Calculated properties

Task: estimate the DFT (PBE) result for trigonal GeSi5 (space group P3m1) (at 1 GPa).
Answer: a-axis lattice constant 3.883 Å, c lattice constant 18.99 Å, ρ 2.853 g cm⁻³, avg. NN distance rNN 2.364 Å, shortest Ge–neighbor distance in the first coordination shell 2.390 Å and longest Ge–X distance (X = first-shell neighbor) 2.413 Å

As measured, ZrTiO4 (orthorhombic, Pbcn) has a density of 5.15 g/cm³ (theoretical density from unit cell).
Task: estimate the DFT (PBE) result for orthorhombic ZrTiO4 (space group Cmmm).
Answer: a-axis lattice constant 6.708 Å, lattice constant b 6.779 Å, c lattice constant 3.133 Å, ρ 4.734 g cm⁻³, avg. NN distance rNN 2.006 Å and shortest O–neighbor distance in the first coordination shell 1.977 Å

Task: estimate the DFT-LDA result for monoclinic Ag2CuSn (space group P2_1/m).
Answer: a-axis lattice constant 4.838 Å, lattice constant b 4.488 Å, c lattice constant 5.983 Å, ρ 10.18 g cm⁻³, avg. NN distance rNN 2.708 Å and lattice angle β of the conventional cell 90.46 degrees

Task: estimate the DFT (PBEsol) result for Ga2Se3 (space group P6122) (at 1.5 GPa).
Answer: a-axis lattice constant 6.604 Å, c lattice constant 18.75 Å, ρ 5.294 g cm⁻³, avg. NN distance rNN 2.378 Å, shortest Se–neighbor distance in the first coordination shell 2.349 Å and longest Se–X distance (X = first-shell neighbor) 2.484 Å